First-principles data

Crystal	Space group	Case	Theory	Result
A15 PdTi3	-	substitutional Au impurity at the Pd site (Au_Pd), 1 in 8	GGA-PBEsol	electronic density of states near the Fermi level (within about 0.4 eV) 1.287 states/eV per atom
As2S2Ti7	Imm2, orthorhombic	substitutional Se impurity at the S site (Se_S), 1 in 6	HSE	electronic density of states near the Fermi level (within about 0.4 eV) 0.444 states/eV per atom
Ag15Pt	P-6m2, hexagonal	-	SG4	electronic density of states near the Fermi level (within about 0.4 eV) 0.311 states/eV per atom
H4HfV2	I41/a, tetragonal	-	HSE	electronic density of states near the Fermi level (within about 0.4 eV) 0.321 states/eV per atom
Ti2AlC MAX phase	P63/mmc	Pb substituting for Al, 25% Pb	GGA-PBEsol	electronic density of states near the Fermi level (within about 0.4 eV) 0.394 states/eV per atom
LaY2ScP4	P2/m	Si substituting for P (next to 1 La, 2 Sc and 3 Y), 1 in 16	r²SCAN	electronic density of states near the Fermi level (within about 0.4 eV) 0.211 states/eV per atom
CrRaS2	P4/nmm, tetragonal	substitutional Se impurity at the S site (Se_S) (6-fold site), 1 in 16	N12	electronic density of states near the Fermi level (within about 0.4 eV) 0.325 states/eV per atom; spin polarization ratio near the Fermi energy 26.59 %; total spin magnetic moment of the cell 31.19 μ_B; maximum atom-resolved spin moment 3.340 μ_B
rock-salt ScSe	Fm-3m	V substituting for Sc, 1 in 16	r²SCAN+rVV10	electronic density of states near the Fermi level (within about 0.4 eV) 0.589 states/eV per atom; spin polarization ratio near the Fermi energy 2.88 %; total spin magnetic moment of the cell 2.867 μ_B; maximum atom-resolved spin moment 2.614 μ_B
Li2SrAg2P2	R-3m	S substituting for P, 1 in 8	GGA-PBEsol	electronic density of states near the Fermi level (within about 0.4 eV) 0.150 states/eV per atom
TaMo4	I4/mmm	W substituting for Mo (8-fold site), 1 in 20	HSE	electronic density of states near the Fermi level (within about 0.4 eV) 0.340 states/eV per atom
AlFeGe	P42/mmc, tetragonal	substitutional Cu impurity at the Fe site (Cu_Fe), 1 in 8	GGA-PBEsol	electronic density of states near the Fermi level (within about 0.4 eV) 0.604 states/eV per atom
CaLa2Mg	P4/mmm, tetragonal	substitutional Ta impurity at the Ca site (Ta_Ca), 1 in 8	HSE	electronic density of states near the Fermi level (within about 0.4 eV) 0.945 states/eV per atom